Computed values

Mo1 S8 V1 W2 (No. 44), neutral Vac_S (site 2 of 4), supercell size: 24 atoms | r²SCAN+D3(BJ) | average DOS within approximately ±0.4 eV of the Fermi level: 0.207 states/eV per atom